First-principles data

Task: estimate the r2SCAN result for neutral interstitial Pt in trigonal Pt₂AgTe₃ (space group P3̄m1) (36-site supercell, all Δμ = 0 relative to the elemental phases).
Answer: E_f 0.80 eV

Task: estimate the PBEsol result for orthorhombic TaNb₃Pt₅ (space group Imm2).
Answer: electronic DOS in a window of about ±0.4 eV centered on the Fermi energy 0.907 states/eV per atom and energy relative to the composition-weighted average of Ta₄Pt₅ and Nb₄Pt₅ in their I4/mmm forms -1.993 meV/atom

Task: estimate the PET-OMat-S (machine-learned potential) result for tetragonal Mg₂LaZn₂ (space group I4/mmm) (remark: without LO-TO splitting).
Answer: highest phonon wavenumber at q = 0 (without LO–TO splitting) 263 1/cm

Q: What does MACE-MPA-0 (machine-learned potential) give for Ag substituting for Ni (6-fold site) in monoclinic La₃Ni₇Cu₂ (space group C2/m) (1 of 21 replaced)?
A: The energy of substitution is 0.68 eV.

Q: What does r2SCAN give for Mn substituting for Mg in calcium titanate-type magnesium aluminate (1 of 6 replaced)?
A: The net spin magnetisation per cell is 5 μB and the largest atomic spin magnetic moment is 4.308 μB.

Task: estimate the r2SCAN+SOC result for Li substituting for Zn in hexagonal NbIrZn (space group P6̄2m) (1 of 9 replaced) (remark: doubtful: it includes the strain energy of another functional's geometry).
Answer: energy of substitution 0.67 eV

Task: estimate the PBEsol result for a (001) film of Pt5Ni4 (about 8 Å thick ({210} on the underlying cubic axes)).
Answer: electronic DOS in a window of about ±0.2 eV centered on the Fermi energy 1.707 states/eV per atom, spin polarisation near the Fermi level -37.80 % and largest atomic spin magnetic moment 0.685 μB

Q: What does r2SCAN give for Au substituting for Pd (4-fold site) in orthorhombic Y₂Pd₃AgAl₄ (space group C222) (1 of 9 replaced)?
A: The unit-cell parameter a is 5.933 Å, the unit-cell parameter b is 5.971 Å, the lattice constant c is 10.62 Å, the average nearest-neighbor distance at the 4-coordinate dopant site is 2.614 Å and the relative change in volume per atom is 0.533 %.